First-principles data

PdSnAs (space group P21/c) by r2SCAN -> formation enthalpy -0.35 eV per atom
La2Al7 (space group P-3m1) by r2SCAN -> modulus of rigidity (G) 48 GPa, elastic modulus 117 GPa
CdInPS (space group R3m), temperature: 300, mass of: S, mass: 12.0 by Boltzmann equation in r2SCAN, with S's mass set to 12 -> relative coherence contribution to the lattice thermal conductivity at 300 K (BTE, r2SCAN, one element's mass changed) 0.00 %, relative weight of four-phonon processes in the scattering of heat-conducting phonons at 300 K after changing the mass of one atomic species (r2SCAN Boltzmann transport) 21.0 %, κ-weighted median phonon MFP at 300 K with mass substitution on one element (Boltzmann transport, r2SCAN meta-GGA) 274.0 nm, lattice thermal conductivity along the a axis at 300 K from the Boltzmann transport equation in r2SCAN with the atomic mass of one element changed 20.00 W/(m K), r2SCAN lattice thermal conductivity κ_lat in the b direction at 300 K from the Boltzmann transport equation with one element's mass altered 20.00 W/(m K), phonon thermal conductivity in the c direction at 300 K from the BTE with r2SCAN force constants and one element assigned a different mass 19.52 W/(m K)
LiFeSi2O6 (space group C2/c) by r2SCAN+U -> maximum local magnetic moment 3.99 μ_B, magnetic polarization J 0.00 T, energetic preference for ferromagnetism over the lowest-lying alternative ordering -7 meV per magnetic atom